According to MACE-MPA-0 (machine-learned potential), OSn₂Zr₆ (space group P3̄m1, No. 164) has a shear modulus (Hill average) of 45.49 GPa, a Young's modulus (Hill average) of 121.7 GPa, an elastic constant C11 of 184.4 GPa, an elastic constant C12 of 110.1 GPa, an elastic constant C13 of 81.09 GPa and an elastic constant C33 of 210.9 GPa.
According to PBEsol, As₂CaLaZn₂ (space group P3̄m1, No. 164) has a shear modulus (Hill average) of 40.89 GPa, a Young's modulus (Hill average) of 100.1 GPa, an elastic constant C11 of 133.6 GPa, an elastic constant C12 of 35.12 GPa, an elastic constant C13 of 37.92 GPa and an elastic constant C33 of 74.82 GPa.
According to PBEsol, Li₂Na₂SSe (space group P4mm, No. 99) has a shear modulus (Hill average) of 22.82 GPa, a Young's modulus (Hill average) of 56.09 GPa, an elastic constant C11 of 72.95 GPa, an elastic constant C12 of 7.22 GPa and an elastic constant C13 of 22.21 GPa.
According to PBEsol, Ag₃As₂Na₃ (space group R3̄m, No. 166) has a shear modulus (Hill average) of 13.33 GPa, a Young's modulus (Hill average) of 35.48 GPa, an elastic constant C11 of 65.14 GPa, an elastic constant C12 of 21.29 GPa, an elastic constant C13 of 20.25 GPa and an elastic constant C33 of 60.32 GPa.
According to GFN1-xTB (tight binding), AlGa₃P₃Sb (space group Amm2, No. 38) has a shear modulus (Hill average) of 33.30 GPa, a Young's modulus (Hill average) of 85.53 GPa, a Poisson's ratio (Hill average) of 0.284, a Vickers hardness (empirical estimate) of 5.029 GPa, a longitudinal speed of sound in a polycrystal of 5.257 km/s and a transverse speed of sound in a polycrystal of 2.887 km/s.
At the LDA level, Ge₃PbSi₃Sn (space group Pm, No. 6) shows a shear modulus (Hill average) of 45.52 GPa, a Young's modulus (Hill average) of 111.7 GPa, a highest zone-centre vibration of the computed cell of 371.0 cm⁻¹, a Poisson's ratio (Hill average) of 0.226, a longitudinal speed of sound in a polycrystal of 4.852 km/s and a transverse speed of sound in a polycrystal of 2.886 km/s.
At the PBEsol level, Ag2HgGeS2Se2 (space group C2) shows a shear modulus (Hill average) of 15.56 GPa, a Young's modulus (Hill average) of 42.52 GPa, a Poisson's ratio (Hill average) of 0.366, a longitudinal speed of sound in a polycrystal of 3.457 km/s, a transverse speed of sound in a polycrystal of 1.589 km/s and an elastic Debye temperature of 185.0 K.
At the PET-OMAD-S (machine-learned potential) level, In3Ga2As4Sb (space group R3m) shows a shear modulus (Hill average) of 8.79 GPa, a Young's modulus (Hill average) of 24.95 GPa, an elastic constant C11 of 81.07 GPa, an elastic constant C12 of 37.58 GPa, an elastic constant C13 of 31.41 GPa and an elastic constant C33 of 104.5 GPa.
According to MACE-MPA-0+D3(BJ) (machine-learned potential), Ba3P2O2S6 (space group P-3m1) has a shear modulus (Hill average) of 9.92 GPa, a Young's modulus (Hill average) of 27.34 GPa, an elastic constant C11 of 44.43 GPa, an elastic constant C12 of 37.08 GPa, an elastic constant C13 of 22.66 GPa and an elastic constant C33 of 88.69 GPa.
At the SevenNet-0 (machine-learned potential) level, In₂S₂Se₂Zn (space group C2, No. 5) shows a shear modulus (Hill average) of 14.57 GPa, a Young's modulus (Hill average) of 37.35 GPa, a Poisson's ratio (Hill average) of 0.282, a longitudinal speed of sound in a polycrystal of 3.249 km/s, a transverse speed of sound in a polycrystal of 1.791 km/s and an elastic Debye temperature of 198.1 K.
According to PET-OMAD-S (machine-learned potential), CGa₂LaRu₂ (space group P4/mmm, No. 123) has a shear modulus (Hill average) of 80.10 GPa, a Young's modulus (Hill average) of 203.2 GPa, an elastic constant C11 of 307.0 GPa, an elastic constant C12 of 108.1 GPa, an elastic constant C13 of 75.58 GPa and an elastic constant C33 of 211.8 GPa.
At the PET-MAD-S 1.6 (machine-learned potential) level, CsBrCl₂ (cesium dichlorobromide) (space group R3̄m, No. 166) shows a shear modulus (Hill average) of 6.57 GPa, a Young's modulus (Hill average) of 16.70 GPa, an elastic constant C11 of 23.66 GPa, an elastic constant C12 of 9.19 GPa, an elastic constant C13 of 2.40 GPa and an elastic constant C33 of 33.93 GPa.
At the PBEsol level, AlCoCuNb (space group F4̄3m, No. 216) shows a shear modulus (Hill average) of 56.80 GPa, a Young's modulus (Hill average) of 155.2 GPa, an elastic constant C11 of 231.6 GPa, an elastic constant C12 of 175.0 GPa, an elastic constant C44 of 90.27 GPa and a Poisson's ratio (Hill average) of 0.367.
At the SevenNet-0 (machine-learned potential) level, Ga3AlAsSb3 (space group Pmm2) shows a shear modulus (Hill average) of 18.21 GPa, a Young's modulus (Hill average) of 48.27 GPa, a Poisson's ratio (Hill average) of 0.325, a Vickers hardness (empirical estimate) of 2.750 GPa, a longitudinal speed of sound in a polycrystal of 3.762 km/s and a transverse speed of sound in a polycrystal of 1.915 km/s.
According to PBEsol, K4OBrI (space group I4mm) has a shear modulus (Hill average) of 7.94 GPa, a Young's modulus (Hill average) of 20.40 GPa, an elastic constant C11 of 34.96 GPa, an elastic constant C12 of 5.95 GPa and an elastic constant C13 of 7.43 GPa.
According to PET-OMat-S (machine-learned potential), Ta3PdZn2 (space group P4/mmm) has a shear modulus (Hill average) of 72.64 GPa, a Young's modulus (Hill average) of 190.1 GPa, an elastic constant C11 of 278.6 GPa, an elastic constant C12 of 105.0 GPa, an elastic constant C13 of 123.8 GPa and an elastic constant C33 of 231.4 GPa.